Computed values

monoclinic HfO2 (P21/c), interstitial Ta, charge -2, spin 1/2, about C1 symmetry, nucleus: Ta with 5 O at 2.12 to 2.22 Å and 3 Hf at 2.56 to 2.84 Å, part of the defect and with the most spin by HSE06 hybrid DFT (remark: transition-metal guests' couplings missed their lab check; this charge is never the stable one; much of the isotropic part may be the PAW potential's error; the PAW potential made test molecules' isotropic parts too large; the orbital term is left out, and may be large; the isotropic part lacks core polarization; in a test radical the isotropic part was over 25% off the all-electron value) -> ¹⁸¹Ta principal hyperfine constant of smallest magnitude 81.9 MHz, tantalum-181 hyperfine A-tensor principal value of intermediate magnitude 161 MHz, ¹⁸¹Ta hyperfine tensor principal value of largest magnitude 242 MHz